Simulation summary

HSE gives Sb_In in zinc-blende indium phosphide (F-43m) (N↑ − N↓ equivalent to 0 μB at q = +2 and 1 μB at q = +1) (remark: from an extrapolated curve; such barriers missed their lab check, and real ones can be far lower) an electron capture barrier Eb (classical, CCD, initial charge state q = +2) of 0.05 eV.